Computed values

At the r²SCAN level, Sb replacing Ge at a full screw dislocation in germanium (Ge) [Fd-3m] (Burgers vector 1/2⟨110⟩, line along ⟨110⟩, core structure: glide set, reconstructed with a double period, one defect per 16.1 Å of line) shows a Sb nearest-neighbour distance at the dislocation core (q = +1) of 2.61 Å, a Löwdin charge on Sb at the dislocation core in charge state +1 of 0.32 e, a distance of the lowest-energy site from the dislocation core centre, charge state +1 of 1.0 Å and an excess Voronoi volume of its most stable site in the clean dislocation core, for charge state +1 of 5.5 %.